First-principles data

Within r²SCAN, Sc6V7W2N5 in P4/nmm is found to have a highest magnetic moment on any atom of 1.27 μ_B, a magnetic polarization J of 0.00 T, a magnitude of the spin polarisation of the Fermi-level density of states of 0.00 % and an energy of the lowest non-ferromagnetic order relative to the ferromagnetic state of -26 meV per magnetic atom.
Within r²SCAN, YCuOBr2 in Cmme is found to have a mass per unit volume of 4.75 g/cc and a cohesive energy E_c of 4.76 eV/atom.
Within r²SCAN, Y3Zr2Sn2Sb in P4/nmm is found to have a ΔH_f of -0.88 eV/atom.
Cs4Te3Se in P2/m was studied in G0W0@r2SCAN (with r2SCAN's spin-orbit coupling added), where its computed minimum direct band gap (G0W0+SOC) equals 2.61 eV and its smallest vertical gap minus band gap by single-shot GW including spin-orbit effects equals 0.07 eV.
BiAsSe3 in P21/c was studied in the study of doping limits (r2SCAN+rVV10, against HSE06's band edges), where its n-type Fermi-level limit below E_C equals 0.26 eV.
Within r²SCAN, Ta5Nb3C4 in P3m1 is found to have a computed bandgap of 0.00 eV.
Within r²SCAN, the (101) face of CuSiP2 in I-42d is found to have a workfunction of 5.10 eV.
The (100) face of Ba3Al12S20 in P21 was studied in r²SCAN (remark: on (100), N next to Al, H to S), where its r2SCAN activation energy for dissociation of adsorbed NH3 equals 1.06 eV, its E_ads(dissociated NH3, adjacent fragments, r2SCAN) equals -0.66 eV and its energy of the NH3 dissociation transition state with the r2SCAN functional equals -0.59 eV.
Within r²SCAN, the (110) surface of Bi4O7 in P-1 is found to have a valence band maximum below the vacuum level of 5.18 eV.
AuIn7Ga24P32 in P-42m was studied in r2SCANh, where its net spin moment equals 0.00 Bohr magnetons per atom.
Within RPBE, the (100) face of NdCo4B4 in P42/n is found to have a DFT-RPBE adsorption energy E_ads of C of 1.86 eV.
Within r2SCANh, Ca7CuZn8O16 in P21 is found to have a computed bandgap of 2.75 eV.
RbTa8B2Te8 in P4/m was studied in r²SCAN, where its mass per unit volume equals 8.49 g/cc, its energy relative to the most stable decomposition products equals 10 meV atom⁻¹, its cohesive energy E_c equals 5.60 eV/atom and its total DOS at the Fermi energy equals 0.42 per eV per atom.
BaGd12Cu3O23F in P1 was studied in HSE06, where its computed bandgap equals 2.35 eV.
The (110) face of InGa7O12 in P-1 was studied in the study of adsorption in HSE06+D4 (starting from r2SCAN's structures), where its adsorption energy E_ads of OH calculated using HSE06 with the D4 dispersion correction equals 2.32 eV.
WIrSi in Pnma was studied in r²SCAN, where its computed bandgap equals 0.00 eV.
In4Al5As9 in I-4m2 was studied in r²SCAN, where its ΔH_f equals -0.51 eV/atom.
Within r²SCAN, the (131) face of NbMoN3 in Cmcm is found to have a surface formation energy of 1.47 J/m².
Within r²SCAN, the (310) face of Cr2Si in I4/mcm is found to have a workfunction of 3.98 eV.
SrCa3Mn8O16 in Pm was studied in HSE06, where its ΔH_f equals -2.24 eV/atom.
The (001) surface of CuNiVO4 in Imma (slab: large) was studied in the study of adsorption in HSE06+D4 (starting from r2SCAN+rVV10's structures), where its adsorption energy E_ads of CO calculated using HSE06 with the D4 dispersion correction equals -0.66 eV.
GaBi (gallium bismide) in P-3m1 was studied in r2SCAN+rVV10, where its mass per unit volume equals 7.83 g/cc, its energy relative to the most stable decomposition products equals 156 meV atom⁻¹, its cohesive energy E_c equals 2.63 eV/atom and its total DOS at the Fermi energy equals 0.54 per eV per atom.
Fe4Ga2B in I4/mcm was studied in r²SCAN, where its G equals 66 GPa and its modulus of elasticity equals 166 GPa.
The (100) face of TiO(SO4) (titanium oxide sulfate) in Pnma was studied in r²SCAN, where its valence band maximum below the vacuum level equals 8.77 eV.